Calculated properties

r2SCAN+rVV10 predicts that Ru/1H-WS2 free-standing monolayer with a four-S vacancy cluster made of two adjacent empty columns (one Ru atom) (at its adsorption site) has a q_Bader(Ru) of 0.05 e, a Hirshfeld magnetic moment of Ru of 1.76 μ_B, a total magnetisation of 2 μ_B, a shortest Ru–W distance d_min of 2.50 Å and a shortest Ru–S distance d_min of 2.66 Å.
r2SCAN on r2SCAN+rVV10 geometries predicts that a Ru atom (bonded to 6 C, and to 2 Si and 2 Ti of the surface) of intact adsorbed RuCp2 on clean C54-TiSi2(001) slab (surface coverage 0.64 nm⁻²) (remark: the thin slab distorts; the surface is metastable, as it has a lower form; partly dissociated, with a bond stretched by over 18%) has a Q_Bader of Ru (ground state) of -0.22 e, a Bader charge on core-ionised Ru, counting the hole's positive charge of -0.48 e and an adsorbate's uptake of Bader electrons in response to core ionisation (overstates the charge transfer) of 1.05.
r²SCAN predicts that vacancy-mediated migration of Ru in Mo2C (dimolybdenum carbide) [Pbcn] (replacing molybdenum, paired with a molybdenum vacancy, with a < c < b) has a net atomic charge of Ru from Bader analysis, lowest-energy state of 0.09 e, a magnetic moment of the ruthenium atom in the minimum-energy configuration of 0.0 μ_B, a ground-state relaxation volume of -5.9 Å^3 and a nearest ruthenium-carbon separation in the lowest-energy state of 2.06 Å.
r²SCAN gives an extra Ru atom in organosilicate glass (SiCOH) with CH2 as a quarter of its bridges (defect charge +2, energetically preferred site of each cell, arithmetic mean over cells) (remark: the glass is a bond-switching model) a q_Bader(Ru) of 1.37 e and a total magnetisation of 4 μ_B.
r²SCAN predicts that Ru diffusing interstitially in MoSi2 (molybdenum disilicide) [I4/mmm] has a net atomic charge of Ru from Bader analysis, lowest-energy state of -2.65 e, a magnetic moment of the ruthenium atom in the minimum-energy configuration of 0.0 μ_B, a ground-state relaxation volume of 26.9 Å^3, a nearest ruthenium-silicon separation in the lowest-energy state of 2.15 Å and a nearest ruthenium-molybdenum separation in the lowest-energy state of 2.66 Å.
r2SCAN on r2SCAN+rVV10 geometries predicts that a surface Ru atom (bonded to O and 9 Ru, and to Cl of the adsorbate; 1.1 Å below the adsorbate-free surface's top heavy atom; one of 2 alike) beside the adsorbed product of the step MoO2Cl2 → MoO2Cl* + Cl* on Ru(0001), with a quarter layer of O in hcp hollows (2×2) (coverage 0.99 per nm²) (remark: the product may have lower forms) has a Q_Bader of Ru (ground state) of 0.34 e and a Bader charge on core-ionised Ru, counting the hole's positive charge of 0.02 e.
r²SCAN predicts that an extra Ru atom in amorphous GeSe2 (charge 0, mean over cells) (remark: a learned potential made the glass; a saddle is unconfirmed; an electronic state is unsure) has a Bader charge of ruthenium (Ru) at the saddle point of the diffusion hop of 0.27 e, a saddle-point net spin moment for migration of 0.7 μ_B, a minimum Ru–neighbour separation at the saddle point of the migration path of 2.31 Å and a deformation energy of the glass at the diffusion transition state of 3.37 eV.
rev-vdW-DF2 predicts that single Ru atom on freestanding 1H-NbS2 monolayer with one S vacancy in the top S layer (relaxed adsorption configuration, approached from below) has a q_Bader(Ru) of 0.19 e, a Hirshfeld magnetic moment of Ru of 0.60 μ_B, a total magnetisation of 0.95 μ_B, a shortest Ru–S distance d_min of 2.19 Å and a shortest Ru–Nb distance d_min of 2.75 Å.
r2SCAN on r2SCAN+rVV10 geometries predicts that a surface Ru atom (bonded to H, 6 Al and 4 Ru, and to C and Zn of the adsorbate; 0.2 Å above the adsorbate-free surface's top heavy atom; one of 2 alike) beside intact adsorbed ZnEt2 on clean RuAl(110) (surface coverage 1.00 nm⁻²) (remark: at best metastable, as a reacted form is lower) has a Q_Bader of Ru (ground state) of -1.46 e and a Bader charge on core-ionised Ru, counting the hole's positive charge of -1.33 e.
r²SCAN predicts that interstitial Ru in amorphous Al2SiO5 (q = +1, mean over supercells) (remark: a learned potential made the glass) has a QTAIM charge of Ru at the start of migration of 0.73 e, a M_tot (initial state of migration) of 3 μ_B, a dNN(Ru) in the initial state of migration of 2.19 Å and an E_strain(IS) of the amorphous host, migration of 0.64 eV.
r²SCAN gives interstitial Ru in amorphous AlN (defect charge +4, energetically preferred site of each cell, arithmetic mean over cells) (remark: a learned potential made the glass) a q_Bader(Ru) of 1.17 e and a total magnetisation of 1.3 μ_B.
r²SCAN gives substitutional ruthenium on an titanium site in a-Ti35Al15N50 (site-averaged) (remark: a learned potential made the glass) a q_Bader(Ru) of 0.64 e, a volume assigned to ruthenium by Bader partitioning of the charge density of 15.2 Å^3, a Ru magmom of 0.0 μ_B and a nearest-neighbor distance of Ru of 2.03 Å.
r²SCAN gives vacancy-mediated migration of Ru in TiN (titanium mononitride) [Fm-3m] (on the Ti sublattice, in a pair with one Ti vacancy) a Bader atomic charge of ruthenium in the transition-state configuration of 0.90 e, a m_Ru at the TS of 0.0 μ_B, a saddle-point relaxation volume of 4.1 Å^3, a shortest Ru–N separation in the transition-state geometry of 2.08 Å and a shortest Ru–Ti separation in the transition-state geometry of 2.41 Å.
r2SCAN+rVV10 gives one Ru atom on free-standing monolayer h-BN with a single N vacancy (where it lands from above) a q_Bader(Ru) of -0.45 e, a Hirshfeld magnetic moment of Ru of 0.93 μ_B, a total magnetisation of 1 μ_B and a shortest Ru–B distance d_min of 1.97 Å.
r²SCAN gives vacancy-mediated migration of Ru in TaC (tantalum monocarbide) [Fm-3m] (on the C sublattice, in a pair with one C vacancy) a net atomic charge of Ru from Bader analysis, lowest-energy state of -1.39 e, a magnetic moment of the ruthenium atom in the minimum-energy configuration of 0.0 μ_B, a ground-state relaxation volume of 11.9 Å^3 and a nearest ruthenium-tantalum separation in the lowest-energy state of 2.41 Å.
r²SCAN gives an interstitial Ru atom in Ti3SiC2 (titanium silicocarbide) [P63/mmc] a Ru Bader charge of -1.50 e, a μ(Ru) of 0.0 μ_B, a V_rel of 12.3 Å^3, a closest Ru-Si contact of 2.28 Å and a closest Ru-Ti contact of 2.52 Å.
GGA-PBEsol gives cleavage through a sheet of Ru on Co sites in the (0001) plane of Co [P63/mmc] (4.78 Ru per nm² or 1 per 4 primitive cells of the plane, neutral cell, cut between atomic planes 1.98 Å apart, with Ru on the relaxed surface after cleaving) a Ru Bader charge of -0.26 e, a closest Ru-Co contact of 2.458 Å, a height h_Ru above the highest host surface atom of 0.07 Å and a μ(Ru) of 0.62 μ_B.
r²SCAN predicts that interstitial Ru in amorphous Nb2O5 (q = 0, mean over supercells) (remark: a learned potential made the glass) has a QTAIM charge of Ru at the start of migration of 0.71 e, a M_tot (initial state of migration) of 0 μ_B, a dNN(Ru) in the initial state of migration of 2.02 Å and an E_strain(IS) of the amorphous host, migration of 2.92 eV.
r²SCAN predicts that Ru substituting for Al at the (112) antiphase boundary in NiAl (nickel monoaluminide) [Pm-3m] (R = 1/2[11-1]) has a Bader charge on Ru at the site closest to the fault plane of -1.66 e, a nearest-neighbour distance of Ru at the site closest to the fault plane of 2.463 Å, a net atomic charge of Ru from Bader analysis, far from the fault of -0.86 e, a shortest interatomic distance to Ru at a site far from the fault of 2.558 Å and a relaxation volume far from the fault of 1.5 Å^3.
r²SCAN predicts that an extra Ru atom in amorphous W39Si23N38 (relaxed from the largest voids, mean over sites) (remark: a learned potential made the glass) has a net Bader charge on Ru in the relaxed resting position of -0.16 e, an atomic volume of Ru at its relaxed site from Bader analysis of 16.9 Å^3, an atomic magnetic moment of Ru at a local energy minimum of 0.0 μ_B and a minimum interatomic distance to Ru at its resting site of 2.12 Å.
r²SCAN predicts that vacancy-mediated migration of Ru in VN (vanadium mononitride) [P-6m2] (on the N sublattice, in a pair with one N vacancy) has a net atomic charge of Ru from Bader analysis, lowest-energy state of -0.48 e, a magnetic moment of the ruthenium atom in the minimum-energy configuration of 0.0 μ_B, a ground-state relaxation volume of 11.4 Å^3, a nearest ruthenium-vanadium separation in the lowest-energy state of 2.22 Å and a nearest ruthenium-nitrogen separation in the lowest-energy state of 2.27 Å.
r²SCAN gives interstitial Ru in amorphous Si4O5N2 (defect charge -1, energetically preferred site of each cell, arithmetic mean over cells) (remark: a learned potential made the glass) a q_Bader(Ru) of -0.34 e and a total magnetisation of 1 μ_B.
r²SCAN gives an interstitial Ru atom in borosilicate glass with a B:Si ratio of 4:15 (defect charge +2, energetically preferred site of each cell, arithmetic mean over cells) (remark: the glass is a bond-switching model) a q_Bader(Ru) of 1.33 e and a total magnetisation of 3 μ_B.
r2SCAN+rVV10 gives single Ru atom on S-deficient freestanding monolayer 1H-MoS2, two neighbouring S atoms removed from the top surface (relaxed adsorption configuration, approached from below) a q_Bader(Ru) of 0.48 e, a Hirshfeld magnetic moment of Ru of 1.62 μ_B, a total magnetisation of 2 μ_B, a shortest Ru–S distance d_min of 2.24 Å and a shortest Ru–Mo distance d_min of 2.82 Å.
r²SCAN gives interstitial Ru in amorphous La2O3 (q = +2, mean over supercells) (remark: a learned potential made the glass) a QTAIM charge of Ru at the start of migration of 0.95 e, a M_tot (initial state of migration) of 2 μ_B, a dNN(Ru) in the initial state of migration of 1.95 Å and an E_strain(IS) of the amorphous host, migration of 1.50 eV.
r2SCAN+rVV10 predicts that one Ru atom on free-standing graphene with a six-atom hole (one ring) whose 6 rim atoms each carry one F (where it lands) has a q_Bader(Ru) of 0.54 e, a Hirshfeld magnetic moment of Ru of 1.92 μ_B, a total magnetisation of 2 μ_B and a shortest Ru–C distance d_min of 2.02 Å.
r²SCAN gives a single Ru interstitial in amorphous SiO2 containing one OH group for every six Si atoms (q = +1, mean over supercells) (remark: the glass is a bond-switching model; an electronic state is unsure) a Bader charge of ruthenium (Ru) at the saddle point of the diffusion hop of 0.88 e, a saddle-point net spin moment for migration of 3 μ_B, a minimum Ru–neighbour separation at the saddle point of the migration path of 2.07 Å and a deformation energy of the glass at the diffusion transition state of 1.35 eV.
r²SCAN predicts that Ru diffusing interstitially in IrO2 (iridium dioxide) [P42/mnm] has a Bader atomic charge of ruthenium in the transition-state configuration of 1.18 e, a m_Ru at the TS of 0.18 μ_B, a saddle-point relaxation volume of 13.4 Å^3, a shortest Ru–O separation in the transition-state geometry of 1.99 Å and a shortest Ru–Ir separation in the transition-state geometry of 2.45 Å.
r²SCAN predicts that substitutional ruthenium on an tantalum site in a-Ta40W35Si25 (site-averaged) (remark: a learned potential made the glass) has a q_Bader(Ru) of -0.77 e, a volume assigned to ruthenium by Bader partitioning of the charge density of 17.1 Å^3, a Ru magmom of 0.0 μ_B and a nearest-neighbor distance of Ru of 2.44 Å.
r2SCAN on r2SCAN+rVV10 geometries predicts that a Ru atom (in C14H17Ru; bonded to 10 C) of the adsorbed product of the step Ru(EtCp)2 → C14H17Ru* + H* (Ru(EtCp)2 dissociates at a C-H bond of an ethyl's CH3) on clean Ir(111) surface (surface coverage 0.98 nm⁻²) (remark: the product may have lower forms) has a Q_Bader of Ru (ground state) of 0.62 e.
r²SCAN gives vacancy-mediated migration of Ru in NiSi (nickel monosilicide) [Pnma] (substitutional on the Ni site, paired with a Ni vacancy, b < a < c setting) a net atomic charge of Ru from Bader analysis, lowest-energy state of -1.09 e, a magnetic moment of the ruthenium atom in the minimum-energy configuration of 0.0 μ_B, a ground-state relaxation volume of 0.6 Å^3, a nearest ruthenium-silicon separation in the lowest-energy state of 2.32 Å and a nearest ruthenium-nickel separation in the lowest-energy state of 2.67 Å.
r²SCAN gives vacancy-mediated migration of Ru in HfB2 (hafnium diboride) [P6/mmm] (on the Hf sublattice, in a pair with one Hf vacancy) a Bader atomic charge of ruthenium in the transition-state configuration of -0.11 e, a m_Ru at the TS of 0.0 μ_B, a saddle-point relaxation volume of 1.2 Å^3, a shortest Ru–B separation in the transition-state geometry of 2.26 Å and a shortest Ru–Hf separation in the transition-state geometry of 2.58 Å.